{"compound": "macedonite (PbTiO3)", "system": "neutral Pb self-interstitial, 30-atom cell, from the pure elements", "method": "PBEsol", "formation energy E_f [eV]": 7.18}
{"compound": "CdF2", "system": "neutral Cd vacancy in a sheet, 36-atom cell, F-rich", "method": "LAK", "remark": "doubtful: it includes the strain energy of another functional's geometry", "formation energy E_f [eV]": 1.96}
{"compound": "alpha-Ge3N4", "system": "neutral N self-interstitial, 28-atom cell, Ge-rich", "method": "r²SCAN+rVV10", "remark": "doubtful: it includes the strain energy of another functional's geometry", "formation energy E_f [eV]": 4.30}
{"compound": "alpha-CaAlF5", "system": "neutral interstitial O atom, 28-atom cell, from the pure elements", "method": "PBE", "formation energy E_f [eV]": 2.90}
{"compound": "trigonal WRuN2", "space_group": "P3m1", "system": "neutral N self-interstitial, 32-atom cell, from the pure elements", "method": "PBE", "formation energy E_f [eV]": 4.83}
{"compound": "BP", "system": "neutral vacancy on the P sublattice in a sheet, 32-atom cell, P-rich", "method": "LDA", "remark": "doubtful: it includes the strain energy of another functional's geometry", "formation energy E_f [eV]": 6.58}
{"compound": "L11 PtCu", "space_group": "R-3m", "system": "neutral vacancy on the Cu sublattice, 32-atom cell, Pt-rich", "method": "PBE", "formation energy E_f [eV]": 0.79}
{"compound": "trigonal ordered Ga2.5Al0.5N2As", "space_group": "P3m1", "system": "neutral Al self-interstitial, 36-atom cell, from the pure elements", "method": "r2SCAN", "formation energy E_f [eV]": 1.00}